Calculated properties

Q: What does r2SCAN+rVV10 give for scheelite-type RbReO₄?
A: The mass per unit volume is 5.15 g/cm3 and the E_coh is 5.43 eV/atom.
Measurements on it find a density of 4.99 g/cm³ (H0_4).

Q: What does r2SCAN give for orthorhombic O3 Pb1 Rb2 (space group Cmc2₁)?
A: The mass per unit volume is 5.77 g/cm3, the energy above the convex hull of competing phases is -57 meV per atom and the E_coh is 3.49 eV/atom.
Measurements on O3 Pb1 Rb2 (Pnma) find a density of 5.84 g/cm³ (single crystal, X-ray density, X-ray diffraction).

Task: estimate the PBE result for BaIrSi (space group P213).
Answer: mass per unit volume 8.02 g/cm3, energy above the convex hull of competing phases 56 meV per atom, E_coh 5.25 eV/atom and electronic DOS g(E_F) 0.76 per eV per atom

Task: estimate the r2SCAN+rVV10 result for monoclinic Br2 Cl1 La2 (space group C2/m).
Answer: mass per unit volume 4.74 g/cm3, energy above the convex hull of competing phases 63 meV per atom and E_coh 4.52 eV/atom